DFT results

Q: What does HISS give for the (110) surface of Ba2SrCl6 in Immm (film 8.2 angstroms in thickness) (remark: doubtful: it includes the strain energy of another functional's geometry)?
A: The surface formation energy is 0.19 J m-2.

Task: estimate the SOGGA result for SrNiRuGe2 in F222.
Answer: average volume per atom 17.8 A^3/atom

Task: estimate the r2SCAN meta-GGA result for a Se_S center (4-fold site) in YCuS2 in Pnma (1/16 substitution).
Answer: substitution energy E_sub 0.47 eV

Q: What does SCAN+rVV10 give for a neutral V_Al center (site 3 of 4) in CaMg3Al8 in P3m1 (36-atom supercell)?
A: The DOS within ~0.4 eV of E_F is 0.428 states/eV per atom.